{"formula": "monolayer of NbOCl2 isostructural with NbOI2", "case": "+4% along the halogen-bridged axis, metal-oxygen chain axis held at its value, relaxed from the polar configuration", "xc": "r2SCAN+rVV10", "remark": "not checked against measurements", "theoretical band gap [eV]": 0.94}
{"formula": "gas-phase reaction MoO2(CH3O)Br + CH3OH → MoO2(CH3O)2 + HBr", "xc": "transition-state theory with Eckart tunneling on PW6B95-D3(BJ)//ωB97X-D3(BJ)", "remark": "the same calculation in ωB97M-V missed its lab check on rates", "log10 of the rate constant in cm³ molecule⁻¹ s⁻¹ (100 °C, high-pressure limit)": -19.4, "log10 of the rate constant in cm³ molecule⁻¹ s⁻¹ (200 °C, high-pressure limit)": -18.4, "log10 of the rate constant in cm³ molecule⁻¹ s⁻¹ (300 °C, high-pressure limit)": -17.8, "log10 of the rate constant in cm³ molecule⁻¹ s⁻¹ (400 °C, high-pressure limit)": -17.3}
{"formula": "cell of 16 BaO formula units in the NaCl structure with 1 Ca substituting for Ba", "case": "R3m phase, no external stress, a ≤ b ≤ c in pseudocubic notation", "xc": "r2SCAN+rVV10", "remark": "not checked against measurements; includes local shifts around the defects", "mean polar displacement of Ba along a [Å]": 0.024, "mean polar displacement of Ba along b [Å]": 0.024, "mean polar displacement of Ba along c [Å]": 0.024}
{"formula": "decomposition of surface-bound CH3CH2I to surface-bound CH2CH2I and H on Ru(0001) with 9.8 coadsorbed CO per nm²", "case": "supercell area of 1.02 nm²", "xc": "harmonic transition-state theory on rev-vdW-DF2", "remark": "this method missed its lab check on clean surfaces' barriers; any barrier to entering the layer is left out; only an estimate, as no saddle converged; further bonds break past the saddle", "log10 of the reaction probability per collision from the gas (300 °C, if the layer doesn't block it)": -2.2}